First-principles data

H* on EtCp-precovered Mo(110) (2.3 EtCp/nm²), 1.75 nm² cell | rev-vdW-DF2 | shortest bond from adsorbate H to surface Mo 1.91 Å